| formula | case | functional | remark | result |
|---|---|---|---|---|
| amorphous GeSe2 | one CO2 molecule, at one cell's bottleneck, centred 2.28 Å from the nearest atom of the undisturbed glass, closest contact O to Se 3.00 Å | transition-state theory on r²SCAN+rVV10 | not checked against measurements; a learned potential made the glass; uncertain by an order of magnitude or more; a real film may be far more permeable | log10 P at 200 °C for that cell (dilute-gas permeability P in mol/(m·s·Pa)) -20.1; log10 P at 400 °C for that cell (dilute-gas permeability P in mol/(m·s·Pa)) -18.6 |
| amorphous phase of GeS2 | one HCl molecule | transition-state theory on r²SCAN+rVV10 | not checked against measurements; a learned potential made the glass; for the intact gas, which may also react with the glass; may be too low, as a cell with no path isn't counted; uncertain by an order of magnitude or more; a real film may be far more permeable; in some cells the top is approximate, as no saddle converged | dilute-gas permeability at 200 °C (log10 of the value in mol/(m s Pa), median of 4 cells) -19.4; dilute-gas permeability at 400 °C (log10 of the value in mol/(m s Pa), median of 4 cells) -18.0 |